DFT results

compound, space group, case, theory, "r_min(Ru–Al), charge state q = +2 [angstrom]", "r_min(Ru–Al), charge state q = +1 [angstrom]", "r_min(Ru–Al), charge state q = 0 [angstrom]"
InAl3As4, P-43m, "interstitial Ru, an ordered alloy", DD-RSH-CAM, 2.59, 2.55, 2.51